Computed values

Crystal  Space group  Method  Result
ordered PtS0.5Se1.5  Cm  PBE+D3(BJ)  lattice constant a 11.56 Å; lattice constant b 3.723 Å; lattice constant c 6.444 Å
Al2PAs  R3m  r²SCAN  hole mass (harmonic mean over directions) 0.306 m_e